crystal, system, method, theoretical energy gap [eV]
CeCoGeH, "(100)-cut slab, about 10 Å thick, with La for the outermost Ce", r²SCAN, 0.0